Relaxed structures from a DFT study of Ti at the Σ9 (221)[1-10] symmetric tilt grain boundary in bcc W

They can include metastable forms and reference structures, such as a clean host or a free molecule. Learned potentials proposed many of the starting structures, and made any amorphous part.

A periodic cell (TiW147), relaxed in r2SCAN with the first 21 atoms held:
148
Lattice="11.2041 -6.7224 0 2.2408 6.7224 0 0 0 26.5355" pbc="T T T"
W 1.91 5.359 0.005
W 10.333 -1.673 0.232
W 1.039 2.964 0.796
W 5.699 3 0.773
W 7.982 -3.824 0.975
W 3.435 1.227 1.162
W 10.158 -5.342 1.298
W 7.951 1.396 1.281
W 1.156 0.064 1.926
W 5.783 0.05 1.89
W 12.121 0.029 24.604
W 3.322 0.076 24.6
W 5.559 1.39 25.25
W 9.988 1.42 25.211
W 1.021 1.227 25.325
W 9.931 -3.832 25.562
W 7.912 2.999 25.694
W 3.281 2.976 25.755
W 7.577 -1.688 26.28
W 4.79 -1.349 26.514
W 4.476 5.327 26.528
W 10.196 0.084 2.022
W 3.47 -1.498 2.436
W 7.995 -1.498 2.436
W 12.374 -1.505 2.511
W 3.442 3.731 2.734
W 5.719 -2.991 2.807
W 10.175 -3.003 2.936
W 5.686 2.248 3.423
W 7.942 -4.489 3.537
W 1.222 2.249 3.464
W 10.192 -5.963 4.037
W 3.459 0.767 3.95
W 7.938 0.768 3.998
W 5.707 -0.761 4.497
W 3.458 5.955 4.518
W 10.179 -0.754 4.58
W 5.696 4.472 5.012
W 7.94 -2.235 5.055
W 12.422 -2.249 5.068
W 3.455 2.994 5.524
W 7.935 2.99 5.537
W 10.187 -3.732 5.6
W 1.225 1.5 6.105
W 5.692 1.494 6.063
W 10.182 1.502 6.127
W 3.455 0 6.592
W 7.936 -0.004 6.628
W 12.429 0.002 6.656
W 5.696 -1.505 7.129
W 3.457 5.224 7.139
W 10.182 -1.496 7.186
W 5.693 3.733 7.649
W 7.936 -3 7.717
W 12.423 -2.989 7.717
W 10.183 -4.471 8.237
W 3.459 2.245 8.192
W 7.931 2.235 8.181
W 5.688 0.74 8.678
W 1.231 0.775 8.735
W 10.178 0.758 8.746
W 3.46 -0.76 9.218
W 7.929 -0.785 9.258
W 12.425 -0.75 9.29
W 3.45 4.505 9.743
W 5.689 -2.258 9.758
W 10.18 -2.259 9.819
W 5.684 2.998 10.306
W 7.924 -3.747 10.485
W 1.24 3.012 10.465
W 7.879 1.486 10.734
W 10.206 -5.206 10.825
W 3.511 1.503 10.805
W 5.665 -0.093 11.273
W 10.118 -0.07 11.332
W 1.321 -0.034 11.334
W 3.446 -1.43 11.933
W 7.882 -1.387 11.976
W 12.422 -1.227 12.05
W 3.499 3.82 12.306
W 5.538 -2.982 12.423
W 10.166 -2.965 12.502
W 5.869 1.72 13.004
W 8.646 1.365 13.242
W 8.962 -5.317 13.261
W 11.537 -5.344 13.28
W 3.13 1.622 13.477
W 7.733 -2.991 14.052
W 12.44 -2.966 14.069
W 5.462 3.847 14.252
W 10.013 -1.152 14.379
W 5.488 -1.378 14.539
W 3.295 5.361 14.559
W 7.66 -0.034 15.156
W 12.3 -0.044 15.197
W 3.249 -0.079 15.32
W 5.456 1.508 15.705
W 9.95 1.498 15.702
W 1.103 1.498 15.773
Ti 10.021 -3.724 15.872
W 7.725 3.003 16.081
W 3.279 3.013 16.207
W 7.753 -2.233 16.688
W 12.243 -2.239 16.73
W 5.505 4.494 16.812
W 9.989 -0.774 17.214
W 5.518 -0.762 17.27
W 3.248 5.963 17.312
W 9.99 -5.953 17.788
W 7.739 0.771 17.77
W 3.273 0.761 17.862
W 7.763 -4.459 18.27
W 5.507 2.24 18.329
W 1.014 2.262 18.327
W 5.512 -2.985 18.81
W 9.993 -2.98 18.803
W 3.261 3.737 18.874
W 7.755 -1.488 19.334
W 3.265 -1.496 19.398
W 12.221 -1.49 19.374
W 1.019 0.003 19.929
W 5.513 0.009 19.901
W 9.989 0.01 19.86
W 9.988 -5.219 20.409
W 7.752 1.51 20.398
W 3.261 1.502 20.457
W 7.75 -3.728 20.92
W 1.025 2.993 20.986
W 5.511 3.006 20.989
W 5.514 -2.23 21.452
W 9.986 -2.241 21.456
W 3.261 4.478 21.504
W 7.759 -0.737 21.946
W 3.268 -0.755 22.017
W 12.21 -0.772 22.003
W 5.515 0.791 22.525
W 9.984 0.761 22.488
W 1.017 0.756 22.559
W 9.991 -4.504 23.01
W 7.755 2.263 23.031
W 3.265 2.264 23.088
W 7.761 -2.993 23.574
W 12.201 -3.009 23.733
W 5.524 3.755 23.753
W 5.566 -1.479 24.004
W 9.93 -1.504 24.083
W 3.24 5.214 24.088
W 7.772 0.103 24.532

A periodic cell (TiW147), relaxed in r2SCAN with the first 21 atoms held:
148
Lattice="11.2041 -6.7224 0 2.2408 6.7224 0 0 0 26.5355" pbc="T T T"
W 1.91 5.359 0.005
W 10.333 -1.673 0.232
W 1.039 2.964 0.796
W 5.699 3 0.773
W 7.982 -3.824 0.975
W 3.435 1.227 1.162
W 10.158 -5.342 1.298
W 7.951 1.396 1.281
W 1.156 0.064 1.926
W 5.783 0.05 1.89
W 12.121 0.029 24.604
W 3.322 0.076 24.6
W 5.559 1.39 25.25
W 9.988 1.42 25.211
W 1.021 1.227 25.325
W 9.931 -3.832 25.562
W 7.912 2.999 25.694
W 3.281 2.976 25.755
W 7.577 -1.688 26.28
W 4.79 -1.349 26.514
W 4.476 5.327 26.528
W 10.197 0.085 2.021
W 3.471 -1.497 2.435
W 7.998 -1.497 2.436
W 12.375 -1.503 2.511
W 3.444 3.734 2.738
W 5.72 -2.989 2.806
W 10.178 -3 2.939
W 5.688 2.249 3.42
W 7.945 -4.487 3.536
W 1.224 2.251 3.465
W 3.462 0.77 3.949
W 10.194 -5.961 4.036
W 7.942 0.77 3.997
W 5.71 -0.759 4.495
W 3.46 5.958 4.52
W 10.184 -0.752 4.579
W 5.699 4.476 5.012
W 7.943 -2.233 5.053
W 12.427 -2.245 5.075
W 3.462 2.995 5.523
W 7.939 2.993 5.534
W 10.189 -3.729 5.599
W 1.229 1.504 6.103
W 5.694 1.498 6.06
W 10.188 1.505 6.127
W 3.462 0.004 6.589
W 7.942 -0.002 6.624
W 12.432 0.01 6.656
W 5.701 -1.501 7.128
W 3.463 5.234 7.139
W 10.187 -1.492 7.182
W 5.701 3.736 7.645
W 7.938 -2.997 7.711
W 12.432 -2.978 7.707
W 10.203 -4.46 8.247
W 7.935 2.237 8.177
W 3.455 2.256 8.2
W 5.697 0.745 8.666
W 1.238 0.78 8.736
W 10.18 0.765 8.74
W 3.461 -0.755 9.216
W 7.942 -0.785 9.25
W 12.429 -0.757 9.293
W 3.471 4.519 9.739
W 5.692 -2.258 9.756
W 10.177 -2.248 9.816
W 5.694 3.007 10.305
W 7.917 -3.745 10.472
Ti 1.258 3.028 10.582
W 7.884 1.485 10.735
W 10.178 -5.215 10.823
W 3.546 1.503 10.824
W 5.682 -0.096 11.238
W 10.119 -0.061 11.333
W 1.341 0.009 11.334
W 3.475 -1.393 11.957
W 7.883 -1.384 11.986
W 12.436 -1.156 12.108
W 3.537 3.87 12.267
W 5.527 -2.992 12.422
W 10.142 -2.974 12.472
W 5.859 1.656 13.025
W 11.503 -5.352 13.272
W 8.948 -5.322 13.27
W 8.635 1.353 13.252
W 3.099 1.747 13.502
W 7.742 -2.991 14.045
W 12.381 -2.954 14.055
W 5.469 3.817 14.237
W 10.006 -1.241 14.447
W 5.492 -1.4 14.559
W 3.284 5.319 14.585
W 7.661 -0.052 15.164
W 12.285 -0.066 15.199
W 3.246 -0.071 15.258
W 5.447 1.5 15.71
W 9.97 1.5 15.71
W 1.063 1.505 15.778
W 9.999 -3.732 16.011
W 7.722 2.991 16.082
W 3.265 3.004 16.205
W 12.217 -2.251 16.737
W 7.754 -2.249 16.698
W 5.501 4.493 16.8
W 9.982 -0.768 17.222
W 5.499 -0.765 17.265
W 3.252 5.963 17.302
W 9.981 -5.957 17.789
W 3.261 0.752 17.84
W 7.734 0.761 17.77
W 7.744 -4.473 18.284
W 1.019 2.248 18.336
W 5.498 2.237 18.323
W 5.505 -2.989 18.808
W 9.985 -2.994 18.797
W 3.254 3.733 18.868
W 7.748 -1.494 19.333
W 3.258 -1.5 19.394
W 12.216 -1.501 19.375
W 1.012 -0.001 19.922
W 5.504 0.006 19.897
W 9.985 0 19.863
W 9.984 -5.225 20.409
W 7.744 1.507 20.399
W 3.257 1.498 20.451
W 7.747 -3.732 20.921
W 1.018 2.991 20.986
W 5.505 3.003 20.986
W 5.509 -2.233 21.451
W 9.981 -2.244 21.464
W 3.258 4.473 21.504
W 7.753 -0.739 21.947
W 3.263 -0.757 22.013
W 12.208 -0.776 22.006
W 5.51 0.789 22.523
W 9.98 0.76 22.489
W 1.015 0.752 22.557
W 9.989 -4.507 23.011
W 7.751 2.261 23.03
W 3.262 2.262 23.084
W 7.757 -2.996 23.577
W 12.2 -3.011 23.736
W 5.522 3.753 23.753
W 5.562 -1.48 24.003
W 9.928 -1.506 24.083
W 3.238 5.212 24.088
W 7.77 0.102 24.532

A periodic cell (TiW147), relaxed in r2SCAN with the first 21 atoms held:
148
Lattice="11.2041 -6.7224 0 2.2408 6.7224 0 0 0 26.5355" pbc="T T T"
W 1.91 5.359 0.005
W 10.333 -1.673 0.232
W 1.039 2.964 0.796
W 5.699 3 0.773
W 7.982 -3.824 0.975
W 3.435 1.227 1.162
W 10.158 -5.342 1.298
W 7.951 1.396 1.281
W 1.156 0.064 1.926
W 5.783 0.05 1.89
W 12.121 0.029 24.604
W 3.322 0.076 24.6
W 5.559 1.39 25.25
W 9.988 1.42 25.211
W 1.021 1.227 25.325
W 9.931 -3.832 25.562
W 7.912 2.999 25.694
W 3.281 2.976 25.755
W 7.577 -1.688 26.28
W 4.79 -1.349 26.514
W 4.476 5.327 26.528
W 10.196 0.087 2.022
W 3.471 -1.496 2.435
W 7.996 -1.495 2.436
W 12.372 -1.502 2.511
W 3.441 3.734 2.734
W 5.719 -2.987 2.81
W 10.172 -2.998 2.939
W 5.684 2.251 3.421
W 7.941 -4.485 3.539
W 1.222 2.252 3.461
W 3.459 0.771 3.949
W 10.19 -5.957 4.035
W 7.937 0.772 3.999
W 5.708 -0.757 4.497
W 3.456 5.959 4.515
W 10.176 -0.748 4.583
W 5.694 4.478 5.011
W 7.939 -2.23 5.062
W 12.419 -2.242 5.069
W 3.454 3.001 5.521
W 7.93 2.996 5.538
W 10.188 -3.727 5.6
W 1.221 1.507 6.102
W 5.691 1.502 6.06
W 10.18 1.508 6.128
W 3.454 0.007 6.584
W 7.932 0.007 6.63
W 12.426 0.009 6.653
W 5.692 -1.496 7.125
W 3.455 5.233 7.137
W 10.18 -1.486 7.187
W 5.691 3.741 7.646
W 7.932 -2.986 7.707
W 12.422 -2.981 7.714
W 10.169 -4.457 8.246
W 7.939 2.249 8.19
W 3.455 2.254 8.189
W 1.234 0.788 8.723
W 5.681 0.755 8.664
W 10.17 0.764 8.748
W 3.461 -0.749 9.212
W 7.926 -0.794 9.261
W 12.417 -0.745 9.284
W 3.453 4.522 9.736
W 5.679 -2.248 9.763
W 10.183 -2.25 9.826
W 5.674 3.013 10.308
W 1.246 3.029 10.461
Ti 7.909 -3.75 10.618
W 7.838 1.483 10.742
W 10.227 -5.218 10.822
W 3.507 1.525 10.811
W 5.655 -0.097 11.234
W 10.125 -0.055 11.33
W 1.314 -0.007 11.312
W 3.445 -1.386 11.958
W 7.878 -1.284 12.054
W 12.428 -1.221 12.064
W 3.517 3.863 12.28
W 5.505 -2.989 12.421
W 10.18 -2.966 12.481
W 5.899 1.591 13.057
W 8.677 1.375 13.236
W 11.563 -5.357 13.275
W 9.001 -5.323 13.258
W 3.143 1.73 13.52
W 7.761 -2.995 14.022
W 12.398 -2.957 14.069
W 5.484 3.796 14.22
W 10.023 -1.237 14.449
W 5.506 -1.405 14.563
W 3.301 5.316 14.581
W 7.672 -0.051 15.156
W 12.307 -0.067 15.196
W 3.26 -0.083 15.267
W 5.459 1.492 15.72
W 9.986 1.504 15.696
W 1.08 1.499 15.78
W 10.008 -3.734 16.01
W 7.74 2.989 16.076
W 3.279 2.998 16.207
W 12.23 -2.251 16.738
W 7.768 -2.249 16.692
W 5.512 4.483 16.799
W 9.994 -0.767 17.219
W 5.513 -0.771 17.264
W 3.264 5.958 17.303
W 9.993 -5.958 17.787
W 3.272 0.748 17.844
W 7.747 0.759 17.767
W 7.755 -4.474 18.28
W 1.029 2.245 18.336
W 5.51 2.234 18.326
W 5.516 -2.992 18.806
W 9.994 -2.995 18.795
W 3.263 3.729 18.87
W 7.758 -1.495 19.332
W 3.268 -1.504 19.394
W 12.225 -1.503 19.375
W 1.02 -0.003 19.922
W 5.513 0.003 19.896
W 9.994 -0.001 19.861
W 9.991 -5.226 20.408
W 7.752 1.504 20.398
W 3.265 1.495 20.452
W 7.754 -3.734 20.919
W 1.024 2.989 20.986
W 5.513 3 20.986
W 5.517 -2.235 21.451
W 9.988 -2.246 21.463
W 3.264 4.471 21.504
W 7.759 -0.741 21.946
W 3.269 -0.759 22.013
W 12.214 -0.777 22.005
W 5.515 0.787 22.524
W 9.985 0.758 22.488
W 1.019 0.751 22.558
W 9.993 -4.508 23.011
W 7.756 2.26 23.029
W 3.266 2.261 23.085
W 7.76 -2.997 23.577
W 12.203 -3.012 23.736
W 5.525 3.752 23.752
W 5.566 -1.481 24.003
W 9.931 -1.507 24.083
W 3.241 5.212 24.088
W 7.772 0.101 24.532

A periodic cell (TiW147), relaxed in r2SCAN with the first 21 atoms held:
148
Lattice="11.2041 -6.7224 0 2.2408 6.7224 0 0 0 26.5355" pbc="T T T"
W 1.91 5.359 0.005
W 10.333 -1.673 0.232
W 1.039 2.964 0.796
W 5.699 3 0.773
W 7.982 -3.824 0.975
W 3.435 1.227 1.162
W 10.158 -5.342 1.298
W 7.951 1.396 1.281
W 1.156 0.064 1.926
W 5.783 0.05 1.89
W 12.121 0.029 24.604
W 3.322 0.076 24.6
W 5.559 1.39 25.25
W 9.988 1.42 25.211
W 1.021 1.227 25.325
W 9.931 -3.832 25.562
W 7.912 2.999 25.694
W 3.281 2.976 25.755
W 7.577 -1.688 26.28
W 4.79 -1.349 26.514
W 4.476 5.327 26.528
W 10.197 0.084 2.022
W 3.472 -1.498 2.436
W 7.997 -1.498 2.436
W 12.376 -1.505 2.511
W 3.444 3.731 2.735
W 5.72 -2.991 2.808
W 10.176 -3.004 2.936
W 5.688 2.248 3.424
W 7.944 -4.489 3.537
W 1.225 2.248 3.464
W 10.195 -5.963 4.036
W 3.462 0.766 3.951
W 7.941 0.768 3.999
W 5.71 -0.761 4.498
W 3.462 5.954 4.518
W 10.182 -0.754 4.58
W 5.701 4.471 5.013
W 7.944 -2.236 5.055
W 12.426 -2.25 5.067
W 3.46 2.993 5.525
W 7.939 2.99 5.539
W 10.191 -3.733 5.599
W 1.23 1.499 6.105
W 5.696 1.493 6.065
W 10.186 1.501 6.127
W 3.461 -0.001 6.593
W 7.941 -0.005 6.63
W 12.434 0 6.655
W 5.701 -1.506 7.132
W 3.464 5.223 7.139
W 10.187 -1.498 7.185
W 7.941 -3.002 7.718
W 12.43 -2.992 7.715
W 5.7 3.732 7.652
W 10.189 -4.473 8.234
W 3.466 2.243 8.194
W 7.937 2.234 8.184
W 5.694 0.739 8.683
W 1.24 0.774 8.735
W 10.183 0.757 8.745
W 3.469 -0.759 9.222
W 7.934 -0.787 9.259
W 12.433 -0.751 9.287
W 3.458 4.504 9.74
W 5.696 -2.258 9.763
W 10.187 -2.263 9.814
W 5.692 2.998 10.31
W 7.926 -3.753 10.487
W 1.25 3.012 10.462
W 7.884 1.486 10.739
W 10.213 -5.211 10.816
W 3.52 1.504 10.815
W 5.677 -0.096 11.284
W 10.128 -0.077 11.33
W 1.329 -0.032 11.332
W 3.462 -1.436 11.926
W 7.892 -1.392 11.973
W 12.43 -1.227 12.051
W 3.509 3.834 12.296
W 5.547 -2.999 12.44
W 10.173 -2.97 12.487
W 5.885 1.714 13.029
W 8.681 1.35 13.248
W 11.554 -5.358 13.27
W 8.99 -5.325 13.252
W 3.134 1.67 13.498
W 7.761 -2.998 14.047
W 12.412 -2.96 14.068
W 5.464 3.851 14.256
W 10.014 -1.226 14.425
W 5.491 -1.317 14.49
W 3.279 5.351 14.566
W 12.289 -0.051 15.202
W 7.668 -0.029 15.163
W 3.238 -0.067 15.307
W 5.421 1.499 15.704
W 10.005 1.488 15.696
W 1.069 1.513 15.781
W 10.005 -3.723 16.009
Ti 7.725 2.996 15.971
W 3.267 3.014 16.209
W 7.758 -2.239 16.682
W 12.22 -2.242 16.735
W 5.5 4.5 16.807
W 9.98 -0.766 17.221
W 5.506 -0.774 17.261
W 3.254 5.966 17.309
W 9.988 -5.949 17.794
W 7.736 0.766 17.762
W 3.26 0.764 17.858
W 7.735 -4.46 18.268
W 5.512 2.249 18.318
W 1.019 2.255 18.34
W 5.507 -2.976 18.818
W 9.986 -2.987 18.796
W 3.254 3.738 18.873
W 7.75 -1.485 19.329
W 3.259 -1.493 19.399
W 12.216 -1.494 19.374
W 1.013 0.003 19.928
W 5.505 0.015 19.895
W 9.986 0.006 19.86
W 9.982 -5.22 20.408
W 7.746 1.511 20.397
W 3.259 1.503 20.456
W 7.751 -3.729 20.919
W 1.018 2.995 20.988
W 5.504 3.006 20.988
W 5.512 -2.229 21.442
W 9.981 -2.24 21.461
W 3.258 4.477 21.505
W 7.753 -0.735 21.942
W 3.267 -0.754 22.014
W 12.208 -0.773 22.006
W 5.512 0.791 22.522
W 9.981 0.763 22.487
W 1.015 0.755 22.558
W 9.99 -4.504 23.012
W 7.753 2.265 23.027
W 3.262 2.264 23.087
W 7.757 -2.992 23.573
W 12.199 -3.008 23.735
W 5.524 3.756 23.749
W 5.565 -1.478 24.004
W 9.927 -1.504 24.082
W 3.24 5.214 24.088
W 7.771 0.103 24.53

A periodic cell (TiW147), relaxed in r2SCAN with the first 21 atoms held:
148
Lattice="11.2041 -6.7224 0 2.2408 6.7224 0 0 0 26.5355" pbc="T T T"
W 1.91 5.359 0.005
W 10.333 -1.673 0.232
W 1.039 2.964 0.796
W 5.699 3 0.773
W 7.982 -3.824 0.975
W 3.435 1.227 1.162
W 10.158 -5.342 1.298
W 7.951 1.396 1.281
W 1.156 0.064 1.926
W 5.783 0.05 1.89
W 12.121 0.029 24.604
W 3.322 0.076 24.6
W 5.559 1.39 25.25
W 9.988 1.42 25.211
W 1.021 1.227 25.325
W 9.931 -3.832 25.562
W 7.912 2.999 25.694
W 3.281 2.976 25.755
W 7.577 -1.688 26.28
W 4.79 -1.349 26.514
W 4.476 5.327 26.528
W 10.197 0.085 2.022
W 3.471 -1.497 2.435
W 7.996 -1.497 2.436
W 12.375 -1.504 2.511
W 3.443 3.733 2.736
W 5.719 -2.989 2.808
W 10.175 -3.001 2.937
W 5.686 2.25 3.424
W 7.943 -4.487 3.537
W 1.224 2.251 3.464
W 10.193 -5.96 4.036
W 3.461 0.77 3.951
W 7.939 0.77 3.999
W 5.708 -0.758 4.498
W 3.46 5.958 4.518
W 10.18 -0.75 4.58
W 5.698 4.476 5.013
W 7.941 -2.233 5.056
W 12.424 -2.245 5.068
W 3.457 2.998 5.525
W 7.936 2.994 5.539
W 10.189 -3.728 5.6
W 1.227 1.505 6.106
W 5.694 1.499 6.065
W 10.183 1.505 6.128
W 3.458 0.005 6.592
W 7.937 0 6.63
W 12.43 0.006 6.655
W 5.698 -1.501 7.13
W 3.46 5.23 7.139
W 10.185 -1.492 7.186
W 7.937 -2.996 7.719
W 12.426 -2.984 7.716
W 5.697 3.738 7.652
W 10.185 -4.466 8.236
W 7.934 2.238 8.184
W 3.462 2.251 8.198
W 5.688 0.747 8.679
W 1.235 0.785 8.735
W 10.178 0.764 8.749
W 3.464 -0.749 9.22
W 7.933 -0.784 9.257
W 12.427 -0.742 9.288
W 3.458 4.521 9.735
W 5.69 -2.256 9.759
W 10.182 -2.254 9.818
W 5.684 3.004 10.312
W 7.924 -3.748 10.489
W 1.245 3.022 10.461
W 7.874 1.487 10.742
W 10.206 -5.204 10.821
W 3.512 1.517 10.825
W 5.673 -0.107 11.259
W 10.123 -0.066 11.338
W 1.321 -0.015 11.333
W 3.456 -1.408 11.948
W 7.888 -1.381 11.985
W 12.424 -1.226 12.057
W 3.511 3.851 12.27
W 5.534 -2.995 12.421
W 10.171 -2.972 12.489
W 5.881 1.625 13.056
W 8.658 1.36 13.25
W 11.567 -5.37 13.284
W 8.991 -5.323 13.265
W 3.149 1.779 13.554
W 7.752 -2.994 14.046
W 12.391 -2.953 14.079
W 5.491 3.829 14.224
W 10.015 -1.229 14.437
W 5.513 -1.409 14.547
W 3.28 5.298 14.58
Ti 3.241 -0.073 15.228
W 12.295 -0.066 15.199
W 7.67 -0.044 15.165
W 5.465 1.505 15.718
W 9.98 1.498 15.705
W 1.059 1.508 15.787
W 10.004 -3.731 16.016
W 7.731 2.995 16.079
W 3.272 2.993 16.215
W 7.763 -2.247 16.699
W 12.219 -2.247 16.745
W 5.508 4.496 16.793
W 9.987 -0.765 17.224
W 5.492 -0.755 17.251
W 3.268 5.967 17.294
W 9.984 -5.956 17.792
W 3.266 0.757 17.843
W 7.742 0.765 17.77
W 7.749 -4.47 18.283
W 1.022 2.25 18.339
W 5.506 2.248 18.321
W 5.512 -2.986 18.808
W 9.99 -2.992 18.8
W 3.257 3.739 18.873
W 7.75 -1.49 19.332
W 3.264 -1.498 19.39
W 12.22 -1.498 19.375
W 1.013 0 19.924
W 5.511 0.007 19.894
W 9.988 0.002 19.865
W 9.986 -5.224 20.41
W 3.263 1.497 20.442
W 7.747 1.51 20.397
W 7.75 -3.73 20.921
W 1.022 2.99 20.987
W 5.508 3.005 20.982
W 5.512 -2.231 21.449
W 9.984 -2.243 21.464
W 3.26 4.473 21.503
W 7.756 -0.739 21.947
W 3.266 -0.755 22.01
W 12.21 -0.776 22.007
W 5.511 0.79 22.52
W 9.982 0.761 22.489
W 1.019 0.753 22.555
W 9.991 -4.506 23.012
W 7.753 2.263 23.029
W 3.265 2.263 23.084
W 7.758 -2.994 23.577
W 12.202 -3.011 23.736
W 5.523 3.755 23.75
W 5.563 -1.479 24.003
W 9.929 -1.506 24.084
W 3.24 5.213 24.088
W 7.77 0.102 24.531

A periodic cell (TiW147), relaxed in r2SCAN with the first 21 atoms held:
148
Lattice="11.2041 -6.7224 0 2.2408 6.7224 0 0 0 26.5355" pbc="T T T"
W 1.91 5.359 0.005
W 10.333 -1.673 0.232
W 1.039 2.964 0.796
W 5.699 3 0.773
W 7.982 -3.824 0.975
W 3.435 1.227 1.162
W 10.158 -5.342 1.298
W 7.951 1.396 1.281
W 1.156 0.064 1.926
W 5.783 0.05 1.89
W 12.121 0.029 24.604
W 3.322 0.076 24.6
W 5.559 1.39 25.25
W 9.988 1.42 25.211
W 1.021 1.227 25.325
W 9.931 -3.832 25.562
W 7.912 2.999 25.694
W 3.281 2.976 25.755
W 7.577 -1.688 26.28
W 4.79 -1.349 26.514
W 4.476 5.327 26.528
W 10.196 0.085 2.021
W 3.471 -1.496 2.436
W 7.996 -1.496 2.436
W 12.374 -1.503 2.51
W 3.443 3.733 2.734
W 5.719 -2.988 2.809
W 10.175 -3 2.936
W 5.687 2.25 3.424
W 7.942 -4.487 3.537
W 1.224 2.25 3.463
W 10.192 -5.96 4.036
W 3.462 0.77 3.953
W 7.938 0.771 4.001
W 5.708 -0.758 4.498
W 3.459 5.957 4.517
W 10.181 -0.751 4.579
W 5.697 4.475 5.013
W 7.941 -2.232 5.055
W 12.424 -2.246 5.067
W 3.458 2.996 5.524
W 7.936 2.995 5.54
W 10.189 -3.729 5.599
W 1.226 1.503 6.104
W 5.694 1.498 6.072
W 10.182 1.507 6.128
W 3.454 0.004 6.592
W 7.94 0 6.627
W 12.43 0.005 6.653
W 5.698 -1.499 7.131
W 3.46 5.23 7.141
W 10.184 -1.492 7.185
W 5.694 3.743 7.646
W 7.939 -2.995 7.714
W 12.427 -2.987 7.713
W 10.186 -4.468 8.235
W 7.934 2.247 8.185
W 3.459 2.251 8.19
W 1.231 0.779 8.733
W 5.69 0.75 8.676
W 10.181 0.763 8.741
W 3.476 -0.747 9.235
W 7.921 -0.775 9.264
W 12.428 -0.748 9.288
W 3.452 4.511 9.738
W 5.69 -2.251 9.76
W 10.185 -2.256 9.811
W 5.686 2.992 10.301
W 7.918 -3.744 10.479
W 1.244 3.016 10.465
W 7.892 1.492 10.73
W 10.201 -5.209 10.82
W 3.506 1.517 10.803
Ti 5.674 -0.096 11.292
W 10.124 -0.067 11.327
W 1.323 -0.023 11.335
W 3.447 -1.433 11.948
W 7.902 -1.398 11.982
W 12.424 -1.219 12.058
W 3.508 3.842 12.291
W 5.542 -2.983 12.423
W 10.149 -2.965 12.48
W 5.827 1.732 12.97
W 8.617 1.341 13.236
W 8.952 -5.323 13.258
W 11.529 -5.348 13.27
W 3.1 1.65 13.47
W 7.738 -3.006 14.045
W 12.402 -2.957 14.06
W 5.472 3.813 14.253
W 10.014 -1.234 14.437
W 5.499 -1.407 14.556
W 3.292 5.343 14.568
W 7.666 -0.059 15.154
W 12.291 -0.058 15.189
W 3.258 -0.085 15.283
W 5.457 1.499 15.699
W 9.971 1.498 15.703
W 1.077 1.509 15.773
W 10.001 -3.732 16.001
W 7.728 2.988 16.087
W 3.275 3.007 16.2
W 7.762 -2.247 16.693
W 12.224 -2.247 16.73
W 5.503 4.494 16.807
W 9.988 -0.767 17.218
W 5.508 -0.764 17.268
W 3.254 5.965 17.302
W 9.987 -5.953 17.783
W 3.268 0.756 17.843
W 7.739 0.761 17.766
W 7.749 -4.473 18.281
W 5.505 2.236 18.321
W 1.023 2.251 18.332
W 5.51 -2.989 18.807
W 9.99 -2.993 18.793
W 3.258 3.734 18.866
W 7.753 -1.493 19.332
W 3.262 -1.499 19.395
W 12.22 -1.499 19.372
W 1.016 0.001 19.921
W 5.508 0.006 19.896
W 9.99 0.001 19.86
W 9.987 -5.223 20.407
W 7.748 1.506 20.398
W 3.261 1.499 20.451
W 7.75 -3.732 20.919
W 1.021 2.992 20.983
W 5.509 3.003 20.985
W 5.513 -2.233 21.45
W 9.984 -2.244 21.462
W 3.26 4.474 21.502
W 7.756 -0.739 21.945
W 3.266 -0.756 22.013
W 12.211 -0.776 22.004
W 5.512 0.789 22.523
W 9.983 0.76 22.488
W 1.017 0.753 22.556
W 9.991 -4.507 23.01
W 7.754 2.262 23.029
W 3.264 2.263 23.084
W 7.759 -2.995 23.576
W 12.201 -3.011 23.735
W 5.523 3.754 23.751
W 5.564 -1.48 24.003
W 9.929 -1.506 24.082
W 3.24 5.212 24.088
W 7.771 0.102 24.531
